DFT results

Compound & Space group & System & Theory & E_strained − E_unstrained [meV/atom] & Half-trace of the in-plane stress tensor (compression negative) [GPa] \\
\hline
SiO2 & Cc & (010) in-plane biaxial strain of +1.6% & non-SCC DFTB (tight binding) & 1.761 & 1.240 \\